Task: estimate the r²SCAN result for a vanadium substitutional on Si in zinc-blende GeSi (ordered approximant, q = -1 defect with 2 unpaired e⁻).
Answer: off-centre shift of vanadium relative to the lattice site 0.00 Å